1. BaIn2As2 (P2/m): r2SCAN+rVV10 electron effective mass at 6° from the c axis 0.28 mₑ, electron effective mass perpendicular to that direction 0.10 mₑ
2. C18H20N2NiO4 (P-1): r2SCAN+rVV10 effective electron mass at 17° to the [10−1] direction 17 mₑ, electron effective mass in a direction tilted 12 degrees from the a axis 49 mₑ
3. Cs3HBr2 (P-3m1): r2SCAN+rVV10 in-plane (ab) electron effective mass 0.49 mₑ, m_e*[001] 0.56 mₑ
4. LiY2NbO6 (P21/c): r2SCAN b-axis electron effective mass 1.0 mₑ, m_e* (25° from a*) 1.7 mₑ, effective electron mass at 5° to the [10−1] direction 2.0 mₑ
5. RaZnAsF (P4/nmm): r2SCAN in-plane (ab) electron effective mass 0.16 mₑ, m_e*[001] 5.8 mₑ
6. BaCl2·2H2O (P21/c): r2SCAN effective electron mass at 8° to the [10−1] direction 0.43 mₑ, electron effective mass perpendicular to that direction 0.42 mₑ
7. Sr2PbI6 (C2/m): r2SCAN+rVV10 b-axis electron effective mass 0.28 mₑ, electron effective mass along a direction 3° from the reciprocal axis c* 2.3 mₑ, electron effective mass in a direction tilted 3 degrees from the a axis 17 mₑ
8. LiP5 (Pna21): r2SCAN m_e*[001] 0.26 mₑ, b-axis electron effective mass 0.64 mₑ, electron m* (∥ a) 1.0 mₑ